Calculated properties

When Sr2SnGeO6 [I4/m] is calculated with HSE06, the calculated direct band gap is 3.06 eV, the theoretical density is 6.38 g/cm³ and the decomposition energy (negative if stable) is 66 meV atom⁻¹.
When MgSeO4 [Cmcm] is calculated with HSE06, the calculated direct band gap is 5.48 eV.
When Pb3O2F2 [Immm] is calculated with r2SCAN+rVV10, the calculated direct band gap is 1.85 eV.
When Ag3PbSeI3 [R3m] is calculated with HSE06, the calculated direct band gap is 1.64 eV.
We ran r2SCAN+rVV10 on (NO2)AgF4 [I4/m] and found that its calculated direct band gap is 2.53 eV.
When TlF [Cmcm] is calculated with HSE06, the calculated direct band gap is 3.34 eV.
We ran HSE06 on Y3Bi5O12 [I-43m] and found that its calculated direct band gap is 3.90 eV and its calculated E_g^SOC is 3.80 eV.
We ran HSE06 on delafossite CuInO2 [R-3m] and found that its calculated direct band gap is 2.65 eV, its theoretical density is 6.37 g/cm³ and its decomposition energy (negative if stable) is -9 meV atom⁻¹.
We ran HSE06 on Sr2ScAsS2 [I4/mmm] and found that its calculated direct band gap is 0.81 eV and its theoretical density is 3.99 g/cm³.
When Sr2BiTaO6 [P21/c] is calculated with HSE06, the calculated direct band gap is 3.61 eV, the calculated E_g^SOC is 2.84 eV, the theoretical density is 7.50 g/cm³ and the decomposition energy (negative if stable) is 40 meV atom⁻¹.
When NaCaBO3 [P-62m] is calculated with r²SCAN, the calculated direct band gap is 3.88 eV.
When Ag2PtO3 [C2/m] is calculated with HSE06, the calculated direct band gap is 1.42 eV, the theoretical density is 9.15 g/cm³ and the decomposition energy (negative if stable) is 56 meV atom⁻¹.
We ran HSE06 on Cr2Se3 [R-3c] and found that its calculated direct band gap is 0.73 eV.
When Tl2ZrCl6 [P21/c] is calculated with HSE06, the calculated direct band gap is 4.34 eV and the calculated E_g^SOC is 4.32 eV.
We ran r²SCAN on CaSnTeO6 [P312] and found that its calculated direct band gap is 3.75 eV.
We ran HSE06 on YTh2TaO8 [P2/c] and found that its calculated direct band gap is 5.36 eV, its calculated E_g^SOC is 4.99 eV, its theoretical density is 8.74 g/cm³ and its decomposition energy (negative if stable) is 54 meV atom⁻¹.
We ran HSE06 on cubic BaThO3 and found that its calculated direct band gap is 4.62 eV, its theoretical density is 7.29 g/cm³ and its decomposition energy (negative if stable) is 111 meV atom⁻¹. Measurements on it find a density of 7.63 g/cm³ (cubic perovskite, theoretical density).
When ordered CoAs0.75P2.25 [R3] is calculated with HSE06, the calculated direct band gap is 0.70 eV.
We ran r²SCAN on CdGeSeBr2 [Cmcm] and found that its calculated direct band gap is 2.37 eV.
We ran HSE06 on LuAgTe2 [P3m1] and found that its calculated direct band gap is 2.48 eV.
When ScTeI [P21/m] is calculated with HSE06, the calculated direct band gap is 2.13 eV.
We ran HSE06 on LiAu3Te2 [R-3m] and found that its calculated direct band gap is 2.13 eV and its calculated E_g^SOC is 1.67 eV.
When Ba2BeF6 [Fm-3m] is calculated with HSE06, the calculated direct band gap is 8.93 eV, the theoretical density is 5.29 g/cm³ and the decomposition energy (negative if stable) is 158 meV atom⁻¹.
When LiY3SiSe6S [P63] is calculated with HSE06, the calculated direct band gap is 2.89 eV.
When Cd2SbI [I-42d] is calculated with r2SCAN+rVV10, the calculated direct band gap is 1.16 eV.
We ran HSE06 on CsP4N7 [Pnma] and found that its calculated direct band gap is 5.31 eV.
We ran HSE06 on LiMgSCl [Pmn21] and found that its calculated direct band gap is 4.96 eV.
When Y3Al5O12 garnet is calculated with HSE06, the calculated direct band gap is 6.25 eV. Experiment gives it an optical gap of 6.2 eV (garnet, approximate, ultraviolet absorption).
When Cs2Li2ZrTe4 [C2/m] is calculated with HSE06, the calculated direct band gap is 1.00 eV.
We ran HSE06 on AgGeI3 [P6322] and found that its calculated direct band gap is 2.18 eV.
We ran HSE06 on SrReN3 [R3c] and found that its calculated direct band gap is 1.77 eV and its calculated E_g^SOC is 1.18 eV.
We ran HSE06 on RbGe3TaO9 [P-6c2] and found that its calculated direct band gap is 5.71 eV.